First-principles data

Formula & Symmetry & System & Theory & Remark & Result \\
\hline
bare anatase TiO$_2$(001) surface & - & etch step NF3(g) → 2 F (each on 1 Ti) + NF (on 1 O), with the surface's Ti-O and Ti-O parted (NF3 breaking its N-F bond), 1.28 nm² cell & HSE06-D3(BJ)//r2SCAN+rVV10 & not checked against measurements; the surface is metastable, as it has a lower form & adsorption energy before reaction (negative if bound) -0.29 eV; reaction energy relative to the separated reactants -5.02 eV \\
near-interface V_In at the cation-terminated In$_{0.5}$Ga$_{0.5}$As(001)/Al$_2$O$_3$ interface & - & 6.4 Å into the In0.5Ga0.5As from interface 2, the lower cation-terminated (001) face of In0.5Ga0.5As against Al2O3, at a site bonded to 4 As & HSE06 & one site in one model & total spin magnetization in charge state -1 0.00 Bohr magnetons; smallest As-As interatomic distance across the vacant site (charge state -1) 2.73 Å \\
NbAl$_3$ & I4/mmm, tetragonal & D022 structure, in shear on (001) along [110], other stresses relaxed & r²SCAN & - & G (small strain) 116 GPa \\
monoclinic ZrO$_2$ & - & $\mathrm{Os_{Zr}}$ center, charge 0, spin 1, about C1 symmetry, nucleus: O with 1 Os at 1.92 Å and 2 Zr at 2.08 to 2.22 Å, 1.92 Å from the atom with the most spin & HSE06 & - & ¹⁷O A$_{iso}$ -5.59 MHz; axial component of the ¹⁷O hyperfine tensor, (A∥ − A$_{iso}$)/2 6.49 MHz; quadrupolar coupling constant χ of oxygen-17 -3.64 MHz; asymmetry parameter η 0.34; spin density integrated over the atom's Voronoi cell 0.155 electrons; net s-electron spin within the atom's projector augmented-wave sphere 0.002 electrons \\